DFT results

At the RPBE on r2SCAN geometries level, Ag on Nb's site in Nb2N (space group P-31m) (remark: not checked against measurements) shows a heat of solution of silver (references: bulk Ag and bulk Nb) of 3.18 eV.
At the PBEsol on rescaled r2SCAN geometries level, an interstitial I atom (I_{i}) in copper dialuminide (space group I4/mcm, no. 140) (minimum-energy configuration, I uptake from I2 gas) (remark: not checked against measurements; the small cell strains the interstitial, raising its energy) shows a solution energy E_sol excluding zero-point energy of 3.92 eV and a solution energy E_sol with r²SCAN ZPE of 3.93 eV.
According to RPBE on r2SCAN geometries, interstitial Al in ZrB2 (space group P6/mmm) (remark: not checked against measurements; may not be converged with the cell's size; it pushes an atom of B off its site) has a dissolution energy of Al, referenced to bulk Al of 7.87 eV.
At the HSE06 on r2SCAN geometries level, an extra Co atom in organosilicate glass (SiCOH) with two methyl groups to three Si (charge -1, Fermi level at mid-gap, mean over cells' lowest sites) (remark: not checked against measurements; the glass is a bond-switching model) shows an E_sol (ref. free Co atom) of 1.40 eV.
According to DD-PBE0 on r2SCAN geometries, a single interstitial Al atom in a-Na2Si2O5 (net charge +1, Fermi energy at midgap, cell average over ground-state sites) (remark: not checked against measurements; a learned potential made the glass; charge or spin leaves the guest in some cells; an electronic state is unsure; this method may prefer other sites) has an E_sol (ref. free Al atom) of -4.83 eV.
According to rev-vdW-DF2 on r2SCAN+rVV10 geometries, one HCl molecule in low-density amorphous SiO2 (lowest-energy solute site in one amorphous cell, centred 3.28 Å from the nearest atom of the solute-free host, minimum solute–host separation r(H–O) = 2.03 Å) (remark: not checked against measurements; the glass is a bond-switching model) has an E(host + dissolved gas) − E(host) − E(free gas) of -0.37 eV.
According to r2SCAN+rVV10, one Kr atom in carbon-doped oxide (SiCOH) with two CH3 for every three Si (amorphous Si27C18O45H54 model) (lowest-energy solute site in one amorphous cell, centred 3.06 Å from the nearest atom of the solute-free host, minimum solute–host separation r(Kr–H) = 3.27 Å) (remark: not checked against measurements; the glass is a bond-switching model) has an E(host + dissolved gas) − E(host) − E(free gas) of -0.26 eV and a ΔZPE of dissolution of 0.01 eV.
At the PBEsol on rescaled r2SCAN geometries level, N trapped at a vacancy in Mo (space group Im-3m) (N next to 5 Mo, including the vacancy's formation, N taken from NH3 with release of H2) (remark: not checked against measurements) shows a solution energy E_sol excluding zero-point energy of 2.54 eV and a solution energy E_sol with r²SCAN ZPE of 2.13 eV.
At the r²SCAN level, rhodium interstitial in hydrogenated SiCN glass, 39 at.% hydrogen (net charge -1, Fermi energy at midgap, cell average over ground-state sites) (remark: not checked against measurements; the glass is a bond-switching model) shows an E_sol (ref. bulk Rh) of 1.59 eV and an E_sol (ref. free Rh atom) of -3.81 eV.
According to optB86b-vdW on r2SCAN geometries, an Au-on-Ru substitution (Au_{Ru}) in ruthenium monoaluminide (space group Pm-3m, no. 221) (remark: not checked against measurements) has a heat of solution of gold (references: bulk Au and bulk Ru) of -0.22 eV.
At the r²SCAN level, an interstitial H atom (H_{i}) in osmium (space group P63/mmc, no. 194) (most favorable position, H 6-fold coordinated by Os, with respect to H in gaseous H2) shows a solution energy E_sol excluding zero-point energy of 0.93 eV and a heat of solution with zero-point correction of 0.96 eV.
At the PBEsol on r2SCAN geometries level, interstitial Al in a-C:H (36 at.% H) (for q = 0, averaged over cells with only the lowest-energy site of each counted) (remark: not checked against measurements; the glass is a bond-switching model; the glass settled further in some cells; charge or spin leaves the guest in some cells; an electronic state is unsure) shows an E_sol (ref. bulk Al) of 1.31 eV and an E_sol (ref. free Al atom) of -2.50 eV.
According to r2SCAN+rVV10, one Ar atom in amorphous silicon nitride with 20 at.% incorporated H (SiN:H, simulated as Si44N62H26) (lowest-energy solute site in one amorphous cell, centred 2.73 Å from the nearest atom of the solute-free host, minimum solute–host separation r(Ar–H) = 2.73 Å) (remark: not checked against measurements; the glass is a bond-switching model) has an E(host + dissolved gas) − E(host) − E(free gas) of -0.32 eV and a ΔZPE of dissolution of 0.01 eV.
At the PBE0-D3(BJ) on r2SCAN+rVV10 geometries level, one HCl molecule in FSG (SiOF) with 7 at.% F (modeled as Si36F8O68) (lowest-energy solute site in one amorphous cell, centred 2.9 Å from the nearest atom of the solute-free host, minimum solute–host separation r(H–F) = 2.32 Å) (remark: not checked against measurements; the glass is a bond-switching model) shows an E(host + dissolved gas) − E(host) − E(free gas) of -0.38 eV.
According to HSE06 on r2SCAN geometries, interstitial Ru in OH-containing a-SiO2 at one OH group per six Si (net charge +3, Fermi energy at midgap, cell average over ground-state sites) (remark: not checked against measurements; the glass is a bond-switching model) has an E_sol (ref. free Ru atom) of 2.67 eV.
According to optB86b-vdW on r2SCAN geometries, a Ni-on-N substitution (Ni_{N}) in molybdenum mononitride (space group Pnma, no. 62) (rich limits from the elemental reference phases or the onset of spontaneous vacancy formation, neglecting secondary compound phases) (remark: not checked against measurements; the perfect host can distort, which makes this less sure) has a heat of solution of bulk nickel at the Mo-rich limit of 2.70 eV and a heat of solution of bulk nickel at the N-rich limit of 3.77 eV.
According to r2SCAN+rVV10 on r2SCAN geometries, an extra Mg atom in hydrogenated amorphous silicon carbide (SiC:H) with 42% H (charge 0, mean over cells' lowest sites) (remark: not checked against measurements; the glass is a bond-switching model) has an E_sol (ref. bulk Mg) of 0.79 eV and an E_sol (ref. free Mg atom) of -1.03 eV.
At the r2SCAN+rVV10 on r2SCAN geometries level, Sb interstitial in carbon-doped oxide (SiCOH) with CH3:Si = 2:3 (net charge +1, Fermi energy at midgap, cell average over ground-state sites) (remark: not checked against measurements; the glass is a bond-switching model) shows an E_sol (ref. bulk Sb) of 2.62 eV and an E_sol (ref. free Sb atom) of -0.18 eV.
According to r²SCAN, the Cl–vacancy complex in wolfram (space group Im-3m, no. 229) (relative to the vacancy-free host, Cl adjacent to 9 W, HCl as Cl source and H2 as by-product) (remark: not checked against measurements) has a solution energy E_sol excluding zero-point energy of 5.49 eV and a heat of solution with zero-point correction of 5.48 eV.
At the r2SCAN+rVV10 on rescaled r2SCAN geometries level, the Ar–vacancy complex in copper (space group Fm-3m, no. 225) (Ar coordinated by 12 Cu, vacancy formation energy included, referenced to Ar gas) (remark: not checked against measurements) shows a solution energy E_sol excluding zero-point energy of 6.03 eV and a solution energy E_sol with r²SCAN ZPE of 6.06 eV.
At the optB86b-vdW on r2SCAN geometries level, an interstitial Cu atom (Cu_{i}) in moly disilicide (space group I4/mmm, no. 139) (remark: not checked against measurements; may not be converged with the cell's size) shows a dissolution energy of Cu, referenced to bulk Cu of 3.00 eV.
At the RPBE on rescaled r2SCAN geometries level, O bound to the Ti vacancy in titanium diboride (space group P6/mmm, no. 191) (O coordination: 2 B, incl. E_f(V_Ti) vs. elemental Ti, O source: H2O, H2 released) (remark: not checked against measurements) shows a solution energy E_sol excluding zero-point energy of 8.06 eV and a solution energy E_sol with r²SCAN ZPE of 7.87 eV.
At the r²SCAN level, O bound to the Ti vacancy in titanium monoaluminide (space group P4/mmm, no. 123) (O neighboring 2 Al and 3 Ti, vacancy creation included, reference states: O2(g) for added O, elemental titanium for removed Ti) (remark: not checked against measurements; run without spin, though r2SCAN would give the crystal moments) shows a solution energy E_sol excluding zero-point energy of -2.09 eV and a heat of solution with zero-point correction of -2.07 eV.
According to DD-PBE0 on r2SCAN geometries, a single interstitial Zn atom in a-Al3O3N (net charge +2, Fermi energy at midgap, cell average over ground-state sites) (remark: not checked against measurements; a learned potential made the glass; the glass settled further in some cells) has an E_sol (ref. free Zn atom) of -0.59 eV.